{"formula": "non-crystalline In-Ga oxide of metal composition In:Ga = 2:1", "case": "In atom (bonded to 6 O; 3.09 Å from the defect) at an O vacancy holding two H (charge +2; as one H on metal and a hydroxyl; the missing O was bonded to 4 In; nearest metals In at 2.1 Å, In at 2.2 Å, In at 2.3 Å, In at 2.6 Å and In at 3.6 Å)", "xc": "DFT (r2SCAN)", "remark": "not checked against measurements; a learned potential made the glass; without the cell's charged background, about 0.2 eV higher per unit of positive charge; with the core hole its sign may differ", "In 1s binding energy shift without final-state effects, relative to the In average in the defect-free film [eV]": 0.11, "In 1s binding energy shift in the initial-state approximation, relative to the same atom without the defect [eV]": 0.09}